Computed values

* O vacancy near the interface of orthorhombic Hf0.5Zr0.5O2(100) on amorphous SiO2, 4.6 Å deep in the a-SiO2 layer measured from interface 2, bonded to 2 Si: DFT (r2SCAN) (remark: one site in one model; a metastable level in HSE06; not converged with the cell's size; the same calculation in HSE06 missed its lab check) E(+2/+1) − Ev, orthorhombic Hf0.5Zr0.5O2 2.67 eV